First-principles data

With HSE06@PBE, we obtain for a two-dimensional structure of monoclinic Sn2HfSe6 in C2/m, #12 (1 layer) a calculated smallest direct gap of 1.546 eV.
Calculations on a (100)-oriented surface of orthorhombic AlIn2N3 in Cmc21, #36 (5.1 Å film) with PBEsol yield a calculated smallest direct gap of 0.394 eV.